Calculated properties

With HSE06, we obtain for tetragonal lithium ytterbium tetrafluoride an optical permittivity ε_opt of 2.22, a refractive index n of 1.49, a double refraction of 0.029, a reflectance in the transparent region below the gap of 0.039 and an αe of 4.76 Å³ per formula unit. Calculations on LaInF6 (Fm-3m, cubic) with r2SCAN (remark: has imaginary modes) yield an optical permittivity ε_opt of 1.96, an ε0 − ε∞ of 4.06, a refractive index n of 1.40, a double refraction of 0.000, a reflectance in the transparent region below the gap of 0.028 and an αe of 9.90 Å³ per formula unit. With HSE06, we obtain for Nb2Co2GaSb (I-42d, tetragonal) an optical permittivity ε_opt of 20.3, a refractive index n of 4.50, a double refraction of 0.005, a reflectance in the transparent region below the gap of 0.405 and an αe of 20.3 Å³ per formula unit. With r²SCAN+U and HSE06, we obtain for BaGd2NiO5 (Immm, orthorhombic) an optical permittivity ε_opt of 4.24, an ε0 − ε∞ of 20.1, a refractive index n of 2.06, a double refraction of 0.041, a reflectance in the transparent region below the gap of 0.120 and an αe of 15.7 Å³ per formula unit. With HSE06, we obtain for Rb4YbI6 (R-3c, rhombohedral) an optical permittivity ε_opt of 3.03, a refractive index n of 1.74, a double refraction of 0.006, a reflectance in the transparent region below the gap of 0.073 and an αe of 47.3 Å³ per formula unit. With r²SCAN and PBEsol+U, we obtain for Mg2RuO4 (P4122) an optical permittivity ε_opt of 5.16, an ε0 − ε∞ of 20.9, a refractive index n of 2.27, a double refraction of 0.080, a reflectance in the transparent region below the gap of 0.151 and an αe of 10.5 Å³ per formula unit. Calculations on monoclinic lanthanum scandium borate (C2/c, monoclinic) with HSE06 yield an optical permittivity ε_opt of 3.30, a refractive index n of 1.82, a double refraction of 0.083, a reflectance in the transparent region below the gap of 0.084 and an αe of 23.0 Å³ per formula unit. When LaSc3(BO3)4 (phase not stated) is measured, the refractive index is 1.8272 (single crystal, at 1000 nm, along y). Calculations on Ba3Al2N4 (Pnna, orthorhombic) with HSE06 yield an optical permittivity ε_opt of 5.52, a refractive index n of 2.35, a double refraction of 0.043, a reflectance in the transparent region below the gap of 0.162 and an αe of 22.9 Å³ per formula unit. Calculations on BaVO2(PO4) (P21/c, monoclinic) with HSE06 yield an optical permittivity ε_opt of 3.26, a refractive index n of 1.81, a double refraction of 0.090, a reflectance in the transparent region below the gap of 0.082 and an αe of 12.7 Å³ per formula unit. With r²SCAN and r²SCAN+rVV10, we obtain for Sb2O2(SO4) (P21212, orthorhombic) an optical permittivity ε_opt of 3.61, an ε0 − ε∞ of 11.4, a refractive index n of 1.90, a double refraction of 0.142, a reflectance in the transparent region below the gap of 0.096 and an αe of 14.9 Å³ per formula unit. With r2SCAN, we obtain for Ca3In2O6 (Pmc21, orthorhombic) an optical permittivity ε_opt of 3.90, an ε0 − ε∞ of 11.4, a refractive index n of 1.98, a double refraction of 0.049, a reflectance in the transparent region below the gap of 0.107 and an αe of 17.1 Å³ per formula unit. With r2SCAN, we obtain for Zr3O3N2 (Cm, monoclinic) an optical permittivity ε_opt of 5.42, an ε0 − ε∞ of 13.9, a refractive index n of 2.33, a double refraction of 0.246, a reflectance in the transparent region below the gap of 0.159 and an αe of 16.3 Å³ per formula unit. Calculations on La2Ga4O9 (Pbam, orthorhombic) with HSE06 yield an optical permittivity ε_opt of 3.67, a refractive index n of 1.91, a double refraction of 0.030, a reflectance in the transparent region below the gap of 0.099 and an αe of 22.2 Å³ per formula unit. Calculations on TiP2Se6 (R3, rhombohedral) with r²SCAN and r²SCAN+rVV10 yield an optical permittivity ε_opt of 8.97, an ε0 − ε∞ of 3.48, a refractive index n of 2.99, a double refraction of 0.730, a reflectance in the transparent region below the gap of 0.249 and an αe of 40.1 Å³ per formula unit. With r²SCAN and r²SCAN+rVV10, we obtain for Ag2SnSiTe4 (Fmm2, orthorhombic) an optical permittivity ε_opt of 12.9, an ε0 − ε∞ of 5.40, a refractive index n of 3.59, a double refraction of 1.384, a reflectance in the transparent region below the gap of 0.319 and an αe of 47.5 Å³ per formula unit. With HSE06, we obtain for SrTa2O6 (Pnma) an optical permittivity ε_opt of 4.19, a refractive index n of 2.05, a double refraction of 0.162, a reflectance in the transparent region below the gap of 0.118 and an αe of 14.6 Å³ per formula unit. Calculations on AuSiF6 (P-1, triclinic) with HSE06 yield an optical permittivity ε_opt of 2.37, a refractive index n of 1.54, a double refraction of 0.151, a reflectance in the transparent region below the gap of 0.045 and an αe of 7.56 Å³ per formula unit. With HSE06, we obtain for Ag4ZrSe4 (I-42m, tetragonal) an optical permittivity ε_opt of 6.37, a refractive index n of 2.52, a double refraction of 0.044, a reflectance in the transparent region below the gap of 0.187 and an αe of 35.2 Å³ per formula unit. With HSE06, we obtain for YBiSe3 (P21/m, monoclinic) an optical permittivity ε_opt of 8.46, a refractive index n of 2.91, a double refraction of 0.553, a reflectance in the transparent region below the gap of 0.238 and an αe of 25.5 Å³ per formula unit. With r²SCAN and r²SCAN+rVV10, we obtain for Ba4SrTe5 (I4/mmm, tetragonal) an optical permittivity ε_opt of 5.38, an ε0 − ε∞ of 5.85, a refractive index n of 2.32, a double refraction of 0.001, a reflectance in the transparent region below the gap of 0.158 and an αe of 59.6 Å³ per formula unit. With HSE06, we obtain for Ba2Bi2O7 (Imma) an optical permittivity ε_opt of 4.70, a refractive index n of 2.17, a double refraction of 0.044, a reflectance in the transparent region below the gap of 0.136 and an αe of 23.8 Å³ per formula unit. Calculations on Ho2SiO4S (Pbcm, orthorhombic) with HSE06 yield an optical permittivity ε_opt of 4.14, a refractive index n of 2.03, a double refraction of 0.033, a reflectance in the transparent region below the gap of 0.116 and an αe of 13.4 Å³ per formula unit. With HSE06, we obtain for Rb3TlCl6 (P21/c) an optical permittivity ε_opt of 2.79, a refractive index n of 1.67, a double refraction of 0.018, a reflectance in the transparent region below the gap of 0.063 and an αe of 27.3 Å³ per formula unit. Calculations on Cd3SeS2 (Fdd2, orthorhombic) with HSE06 yield an optical permittivity ε_opt of 5.47, a refractive index n of 2.34, a double refraction of 0.002, a reflectance in the transparent region below the gap of 0.161 and an αe of 22.4 Å³ per formula unit.